Calculated properties

[rev-vdW-DF2] SiO2(101) (α-cristobalite) terminated by 2.4 OH and 2.4 trimethylsilyloxy groups per nm², band of the antisymmetric Si-O stretch of O bonded to two Si (one mode per cell) at the reacting site after the step O-H* + SiMe3(NMe2) → O-SiMe3* + HNMe2, 1.6 nm² surface cell (remark: not checked against measurements; one of several forms of this termination; the product may have lower forms): out-of-plane IR intensity per cell = 150 km/mol